formula, space group, case, theory, computed band gap [eV]
InAl4P5, Imm2, +4.5% shear strain between [100] and [001], r²SCANh, 2.11